First-principles data

Ga6PAs4Sb in P3m1
functional: r2SCAN
ΔH_f: -0.39 eV atom⁻¹

Zr3SeTe5 in P3m1, (0001) in-plane biaxial strain of -1.6%
functional: r2SCAN+D3(BJ)
cell parameter a: 3.886 Å
c: 20.12 Å
mass density: 6.249 g/cm3
average distance from each atom to its closest neighbor: 2.843 Å
minimum distance from Zr to its nearest neighbors: 2.685 Å
maximum first-shell Zr–neighbour separation r_max: 2.909 Å

HfCoP in P-6m2
functional: HISS+SOC
average DOS within approximately ±0.2 eV of the Fermi level: 0.351 states/eV per atom
mean carrier speed at the Fermi energy: 5.643 10⁵ m/s

FeNiP in P-62m, +3.6% shear deformation between [11-20] and [0001]
functional: PBEsol
remark: without LO-TO splitting
highest phonon wavenumber at q = 0 (without LO–TO splitting): 452 cm^-1

VMnGa in I4mm, uniaxial strain ∥ [001]: -1.5%
functional: HSE06
computed bandgap: 0.00 eV

La2Sn2S3OCl2 in Pm
functional: PBEsol
directional harmonic mean hole mass ⟨1/m_h*⟩⁻¹: 1.372 m_e

CaHgCl2 in R-3m, +1.12% shear deformation between [0001] and [11-20]
functional: LC-ωPBE
computed bandgap: 7.64 eV

Ti3S5Se in P3m1
functional: HISS
computed bandgap: 0.88 eV

SrGa2Po4 in I422
functional: PBEsol
ΔH_f: -0.50 eV atom⁻¹

MgAu2Al in P63/mmc
functional: PET-OMat-S (machine-learned potential)
B_0: 94 GPa

EuMnSbF in Pmmn, at 4.5 GPa
functional: PET-OMat-S (machine-learned potential)
remark: without LO-TO splitting
highest phonon wavenumber at q = 0 (without LO–TO splitting): 448 cm^-1

VRuSi in P63/mmc
functional: PBEsol
ΔH_f: -0.54 eV atom⁻¹

MgSe2 in R-3m
functional: PET-OMat-S (machine-learned potential)
frequency of the lowest Γ-point optical mode (negative values denote imaginary frequencies): 86.61 cm^-1

ordered Cs0.5Rb0.5KAuBi in Pm
functional: PBEsol
B_0: 14 GPa

ZrRu2Ge in P4/mmm
functional: PBEsol
remark: doubtful: the k-mesh, or the interpolation on it, may be too coarse
linear thermal expansion coefficient perpendicular to the c axis at 300 K: 6.990 ppm/K
α_c at 300 K: 10.07 ppm/K

ordered CdS0.6Te0.4 in I-4m2
functional: HISS
computed bandgap: 1.70 eV
experiment: CdS0.6Te0.4 (alloy): optical gap 1.54 eV (film, direct allowed transition, Tauc plot)